LaAu4AgGa2 (space group No. 166), substitutional Pd on the Ag site, 1/4 substitution / TM / density of states within about 0.4 eV of the Fermi level 0.387 states/eV per atom
SbSe2 (space group P-3m1) / vdW-DF2 (remark: doubtful: it relaxed to a cell whose proportions differ from the given one's by over 8%) / volume 30 Å³ per atom
graphite (C) (space group No. 194), Cl substitutional (site 1 of 2), 1/48 substitution / r2SCAN+rVV10 (remark: doubtful: the cell's symmetry or starting geometry may have kept it from a lower structure) / lattice constant a 2.479 Å / lattice constant c 6.616 Å / mean distance from the doped site to its 3 nearest neighbours 1.698 Å / change in volume per atom 1.755 %
ScZrRuAg (space group No. 99), neutral Sc antisite on the Zr site, calculated in a cell of 32 atoms / r2SCAN / density of states within about 0.4 eV of the Fermi level 0.709 states/eV per atom
TaNb3C2N2 (space group No. 187) / r2SCAN / formation energy -1.0 eV per atom
Hf4NbCN4 (space group No. 160), neutral H interstitial, calculated in a cell of 30 atoms / r2SCAN+SOC / density of states within about 0.4 eV of the Fermi level 0.288 states/eV per atom
beta-MoSi2 (space group No. 180) / vdW-DF3-opt2 / computed gap between filled and empty levels 0.049 eV
Ag2CuSnS4 (space group No. 82), neutral interstitial Sn, calculated in a cell of 32 atoms / HSE06 / density of states within about 0.4 eV of the Fermi level 0.225 states/eV per atom
In2GaAs3 (space group Pm), S substituting for As (site 3 of 6), 1 in 12 / r2SCAN (remark: doubtful) / substitution energy 0.0 eV
FePt3 (space group No. 194) / vdW-DF2 (remark: doubtful) / spin polarisation near the Fermi level -32.81 %
NbMo5CN5 (space group No. 6) / MS-B86bl / density of states within about 0.4 eV of the Fermi level 0.430 states/eV per atom
TaPd2 (space group I4/mmm), (001) surface, 4.2 Å film / HSEsol (remark: doubtful: it includes the strain energy of another functional's geometry) / surface energy 2.5 J/m²
Mg3IrCu (space group Cmcm), (010) surface, 16.4 Å film / HSE06 / work function 2.9 eV
SrYCuS3 (space group No. 11), (010) face, 3.9 Å thick film / SevenNet-l3i5 (machine-learned potential) / surface energy 0.6 J/m²
Ca2MgO3 (space group No. 164), substitutional Cu on the Mg site, 1/4 substitution / r2SCAN+rVV10 / net spin moment of the cell 1 μB / largest spin moment on one atom 0.619 μB
Be3Zn3SeTe5 (space group No. 156), substitutional B on the Be site (site 1 of 3), 1/9 substitution / r2SCAN (remark: doubtful) / net spin moment of the cell 0.249 μB / largest spin moment on one atom 0.058 μB
VMo2 (space group No. 139), (001) face, 18.4 Å thick film / r2SCAN / work function 3.9 eV
Hf2MoN3 (space group No. 187), neutral interstitial N, calculated in a cell of 48 atoms / r2SCAN / largest shift of a host atom 0.634 Å
SrLa2SnO6 (space group No. 14), (001) face, 6.0 Å thick film / PBEsol / electron affinity 3.0 eV
Gd2S3 (space group No. 62), substitutional As on the S site (site 3 of 3), 1/24 substitution / PBEsol / net spin moment of the cell 113 μB / largest spin moment on one atom 6.977 μB
LiMgCu12Al2 (space group No. 44) / PET-OMAD-S (machine-learned potential) / formation energy -0.1 eV per atom
Mg2Zn4Se4STe (space group No. 8) / PBEsol / hole mass (harmonic mean over directions) 0.323 m_e / energy of mixing from Mg2Zn4Se5Te and Mg2Zn4S5Te in the Cm structure 2.288 meV/atom
Mg4La2NiAu (space group No. 38) / HSE06 / density of states within about 0.2 eV of the Fermi level 0.424 states/eV per atom
Mg4Bi2N (space group No. 139) / PBEsol / formation energy -0.4 eV per atom
Co2BiO6 (space group P-31m), (11-20) surface, 4.9 Å film / r2SCAN / mean distance to the nearest neighbour 1.794 Å / distance between the film's outermost nuclei 4.326 Å / shortest distance between two atoms 1.712 Å
monoclinic CaGe2O5 / DD-RSH-CAM / computed widest gap near the Fermi level 6.503 eV / computed gap between filled and empty levels 6.503 eV
Pb5S2I6 (space group No. 12), isolated sheet, 3 layers thick / rVV10 / ionization energy 5.9 eV
NiCu2O4 (space group No. 70), substitutional Co on the Ni site, 1/4 substitution / PBEsol / substitution energy -0.8 eV
Zr2NbCN2 (space group No. 164), (11-20) face, 9.6 Å thick film / HSE06 / computed band gap 0.0 eV
Ca3MgIn4 (space group P4/mmm), (110) surface, 7.9 Å film / HSE06 / computed band gap 0.0 eV
RbKCd2As2 (space group No. 164), (11-20) face, 9.0 Å thick film / HSE06 / electron affinity 2.8 eV
Pt3Cu7 (space group No. 2) / MVS / density of states within about 0.4 eV of the Fermi level 0.398 states/eV per atom